Simulation summary

LaCu2Zn2 (I4/mmm); AM05; E_f -0.20 eV atom⁻¹